Simulation summary

Calculations on CaSc4Ir5 [P4/mmm] with DFT (r2SCAN) yield an interband imaginary permittivity ε″ at 0.5 eV of 98, an interband imaginary permittivity ε″ at 0.75 eV of 80, an interband imaginary permittivity ε″ at 1 eV of 47, an interband imaginary permittivity ε″ at 1.25 eV of 29, an interband imaginary permittivity ε″ at 1.5 eV of 19 and an interband imaginary permittivity ε″ at 2 eV of 9.3. Calculations on hexagonal CaNiAl<sub>9</sub> [P6<sub>3</sub>/mmc] with DFT (r2SCAN) yield an interband imaginary permittivity ε″ at 3 eV of 17 and an interband imaginary permittivity ε″ at 5 eV of 4.1. With DFT (r2SCAN), we obtain for rhombohedral Ce<sub>2</sub>Ni<sub>5</sub>Zn<sub>2</sub> [R-3m] an interband imaginary permittivity ε″ at 3 eV of 15 and an interband imaginary permittivity ε″ at 5 eV of 7.0. Calculations on cubic EuAcPd<sub>4</sub> [F-43m] with DFT (r2SCAN) yield an interband imaginary permittivity ε″ at 0.5 eV of 32, an interband imaginary permittivity ε″ at 0.75 eV of 23, an interband imaginary permittivity ε″ at 1 eV of 25, an interband imaginary permittivity ε″ at 1.25 eV of 31, an interband imaginary permittivity ε″ at 1.5 eV of 32 and an interband imaginary permittivity ε″ at 2 eV of 23. Calculations on SrAg3O4 [Pm-3n] with DFT (r2SCAN) yield an interband imaginary permittivity ε″ at 3 eV of 5.2 and an interband imaginary permittivity ε″ at 5 eV of 4.7. Calculations on monoclinic Ca<sub>3</sub>CuZn<sub>3</sub> [C2/m] with DFT (r2SCAN) yield an interband imaginary permittivity ε″ at 3 eV of 4.1 and an interband imaginary permittivity ε″ at 5 eV of 3.3. Calculations on AgSe [Cmcm] with r2SCAN+rVV10 yield an interband imaginary permittivity ε″ at 0.5 eV of 17, an interband imaginary permittivity ε″ at 0.75 eV of 5.9, an interband imaginary permittivity ε″ at 1 eV of 2.0, an interband imaginary permittivity ε″ at 1.25 eV of 2.9, an interband imaginary permittivity ε″ at 1.5 eV of 2.7 and an interband imaginary permittivity ε″ at 2 eV of 3.0. Calculations on tetragonal BaIr<sub>2</sub>Al<sub>2</sub> [P4/nmm] with DFT (r2SCAN) yield an interband imaginary permittivity ε″ at 3 eV of 15 and an interband imaginary permittivity ε″ at 5 eV of 5.1.